Compound & Case & Functional & Remark & Result \\
\hline
amorphous HfO$_2$ with 6.7 OH groups/nm² & surface O atom (bonded to H and Hf, and to Hf of the adsorbate; 1.5 Å below the adsorbate-free surface's top heavy atom) beside the adsorbed product of the step O-H* + HfCl4 → O-HfCl3* + HCl, adsorption density 0.84 nm⁻² & r2SCAN+rVV10 & one small patch, and a learned potential made the glass; the product may have lower forms & oxygen–hydrogen bond length 0.96 Å; oxygen–hafnium bond length 2.13 Å; O(surface)-Hf(adsorbate) bond distance 2.12 Å \\
surface-hydroxylated (0001) α-Al$_2$O$_3$ (areal density of bridging OH = 15.3 nm⁻²) & surface O atom (bonded to H and Al, and to Ta of the adsorbate; donating an H bond to O; 0.8 Å above the adsorbate-free surface's top heavy atom) beside intact adsorbed TaCl5, adsorption density 0.73 nm⁻² & r2SCAN+rVV10 & a bond of the surface opens & oxygen–hydrogen bond length 1.00 Å; oxygen–aluminum bond length 2.20 Å; O(surface)-Ta(adsorbate) bond distance 2.03 Å; hydrogen-bond distance from the donated H to the O acceptor 1.75 Å \\